Computed values

When the etch step (*NH)2(*O)SiF + H(g) → (*NH)2SiHF + *O• (H• breaking the Si-O back bond, from the Si side; NH in place of two of the site's O neighbours) on OH-terminated SiO<sub>2</sub>(101) (α-cristobalite, single silanols, 4.9 OH nm⁻²) (cell area 1.63 nm²) is calculated with r2SCAN+rVV10, the newly formed Si–H bond distance in the product state is 1.48 Å.
When H interstitial in amorphous In-Sn-Zn-O (In:Sn:Zn = 3:1:2) (145-atom supercell, sample 6, E<sub>F</sub> at the CBM, referenced to ½H<sub>2</sub>) is calculated with hybrid DFT (HSE06) (remark: a learned potential made the glass; not checked against measurements; includes a lasting rearrangement of the glass), the minimum formation energy across sites in the -1 charge state (O–H configuration with two electrons trapped nearby) is 0.54 eV.
When Fe<sub>Ga</sub>-In<sub>Ga</sub> in beta-Ga<sub>2</sub>O<sub>3</sub> (charge +1, spin 2, on the Ga site with 6 O at a mean 2.00 Å and the Ga site with 6 O at a mean 2.00 Å, about C1 symmetry, nucleus: Fe with 6 O at 1.82 to 2.10 Å, part of the defect and with the most spin) is calculated with hybrid DFT (HSE06) (remark: the ground state is unsure), the local spin population from Voronoi analysis is 3.647 electrons, the s-orbital spin population in the atom's PAW sphere is 0.017 electrons, the PAW-sphere p spin population of the atom is 0.026 electrons and the d-orbital spin population in the atom's PAW sphere is 3.581 electrons.
When rhombohedral InGaZnO<sub>4</sub> (R3m) with Ti substituting for 25% of the Zn (3.1×10²¹ dopants per cm³) (layered Ga/Zn ordering, periodically repeated neutral impurities of C<sub>s</sub> symmetry, r2SCAN lattice of the pure host crystal, spin-orbit coupling not included) is calculated with HSE06 on r2SCAN geometries (remark: not checked against measurements; another form is close in energy, and other methods may prefer it), the host-core-aligned shift of the conduction band minimum (CBM) with doping is -0.255 eV, the spectral weight retained by the conduction band edge is 97 % and the Ti share of the CB edge is 1.1 %.
When Ag<sub>Zn</sub>-N<sub>O</sub> in wurtzite ZnO in P6<sub>3</sub>mc, no. 186 (charge 0, spin 1, about C1 symmetry, nucleus: O with 3 Zn at 1.95 to 1.96 Å and 1 Ag at 2.15 Å, 3.57 Å from the atom with the most spin) is calculated with r2SCAN on HSE06 geometries (remark: the ground state is unsure), the nuclear quadrupole coupling constant of ¹⁷O is -0.89 MHz and the local spin population from Voronoi analysis is 0.131 electrons.
When O adlayer on the Al-terminated NiAl(100) surface (supercell area of 1.0 nm²) is calculated with RPBE//rev-vdW-DF2 (remark: not checked against measurements; the surface itself rearranges; lies above a mixture of thinner and denser layers in rev-vdW-DF2), the average formation energy per adsorbate at a coverage of 6.0 nm⁻², relative to gas-phase O<sub>2</sub> is -3.91 eV.
We ran harmonic transition-state theory on RPBE//rev-vdW-DF2 on the splitting of surface-bound AlCl3 into surface-bound AlCl2 and Cl on the Al/Ir-terminated (110) face of IrAl already carrying 3.9 adsorbed aluminum atoms per square nanometer (surface cell area 1.02 nm²) (remark: may be too fast, as any rise to the separated fragments isn't counted) and found that its base-10 logarithm of the reactive sticking coefficient at 300 °C is 0.0.
When the recoil ejection of Hf from the surface of uncovered amorphous HfO<sub>2</sub> surface (kick along the outward normal to the Hf atom, which has 5 Hf-O bonds to the surface and lies 1.85 Å below the highest atom, 1.19 nm² cell at 0 K, one trajectory after a recoil of 19.41 eV, the departing fragment being the kicked atoms with any ligands that hung on them, less any that have broken away) is calculated with r2SCAN molecular dynamics (remark: may be off, as the trajectory didn't conserve energy well; a learned potential made the glass), the kinetic energy of the leaving fragment in the normal direction, t = 136.15 fs is 0.98 eV, the kinetic energy of the leaving fragment in the normal direction, t = 196.42 fs is 0.45 eV and the kinetic energy of the leaving fragment in the normal direction, t = 253.88 fs is 1.22 eV.